Calculated properties

[ωB97M-V//PBE0-D3(BJ)] gas-phase reaction MoO(NMe2)4 → Mo(O)H(NMe2)3 + MeN=CH2 (remark: not checked against measurements): Δ‡H at 298 K (one step) = 168.1 kJ mol⁻¹, single-step barrier height in Gibbs free energy at 298 K and 1 bar = 175 kJ mol⁻¹, single-step barrier height in Gibbs free energy at 500 K and 1 bar = 179 kJ mol⁻¹, single-step barrier height in Gibbs free energy at 700 K and 1 bar = 182 kJ mol⁻¹